Crystal & System & Theory & Remark & Net s spin on the atom (in its PAW sphere) [electrons] & Net p spin on the atom (in its PAW sphere) [electrons] & Net d spin on the atom (in its PAW sphere) [electrons] \\
\hline
amorphous InGaZnO4 & In atom (neighbours O at 2.14, 2.16, 2.31 and 2.43 Å; nearest metal Zn at 3.01 Å; 2.47 Å from the defect) with the most spin in its sphere at an O vacancy holding one H (charge 0; as H on metal; the missing O was bonded to 1 In, 1 Ga and 1 Zn; nearest metals Ga at 1.8 Å, Zn at 2.1 Å, In at 2.5 Å, Zn at 2.7 Å and Zn at 3.2 Å) & HSE06 on r2SCAN geometries & a learned potential made the glass; it may ionize in a larger cell; this form is never the stable one in HSE06 & 0.217 & 0.055 & 0.007 \\